First-principles data

Within DFT (r2SCAN), ScAu2Cd [Fm-3m, cubic] is found to have a ρ of 12.16 g/cm³, a decomposition energy ΔEd (compound minus competing phases) of 14 meV per atom, a cohesive energy of the solid of 3.63 eV per atom and a DOS(EF) of 0.49 per eV per atom.
V2Co10PdPt3 [Pmm2] (double counting: fixed, kelvin: 600) was studied in PBEsol+DMFT at 600 K with a fixed double counting, paramagnetic, where its energy gap from paramagnetic DMFT equals 0.0 eV, its DMFT mass enhancement 1/Z equals 2.1, its linear specific-heat coefficient γ (DMFT, per f.u.) equals 188.7 mJ/(mol K²), its DMFT long-time local moment along one axis in the paramagnetic state, maximum over sites equals 1.1 μB and its largest DMFT instantaneous local moment m_inst along the spin quantisation axis equals 1.89 μB.
Within DFT (r2SCAN), CeOsGa [C2/m, monoclinic] is found to have a magnetic moment of 0.00 μB/atom.
RaBaZr2O6 [P4/mmm, tetragonal] was studied in hybrid DFT (HSE06), where its theoretical electronic band gap equals 4.69 eV.